According to PBE+D3(BJ), Ga3As2Sb [I-4m2] has a cell volume per atom of 25.0 Å³ per atom.